First-principles data

Compound	Symmetry	Theory	Bulk modulus K [GPa]
SrCa2Ir	Cmcm	PET-MAD-S 1.6 (machine-learned potential)	27